Computed values

| Formula | System | Functional | Remark | Mean Cl-Sn ICOHP for added chlorine bonded to 1 Sn [eV] | Mean ICOBI per Cl–Sn bond, added Cl with 1 Sn neighbors |
|---|---|---|---|---|---|
| initially clean rutile SnO2(110) with 7.0 O atoms per nm² each replaced by 2 Cl atoms | 1.29 nm² supercell | r²SCAN+rVV10 | a rebuilt layer, which a real surface needn't reach; from a provisional projection; sensitive to the slab's thickness | -5.64 | 0.78 |